Calculated properties

DFT (LDA) gives layered hexagonal phase of Al0.75Sc0.25N containing calcium at 8.33% and titanium at 8.33% of the cation sites, constrained to stay flat (zero pressure, one Al28Sc12Ti4Ca4N48 SQS) (remark: not checked against measurements) a unit-cell parameter a of 3.441 angstrom and a lattice parameter c of 4.273 angstrom.
LAK on r²SCAN geometries predicts that a Zn atom (neighbours O at 1.91, 1.97 and 1.99 Å; H at 1.73 Å; nearest metal In at 2.95 Å; 1.73 Å from the defect) at interstitial H (charge -1; as H on metal; nearest metals Zn at 1.7 Å, In at 1.9 Å, In at 3.1 Å, Zn at 3.2 Å and In at 3.2 Å) in amorphous indium gallium zinc oxide with an atomic ratio of In:Ga:Zn = 4:1:1 (remark: such values missed their lab check; a learned potential made the glass; usually not the lowest form at this charge) has a ⁶⁷Zn quadrupole coupling constant (C_Q) of -19.6 MHz and a η (EFG) of 0.74.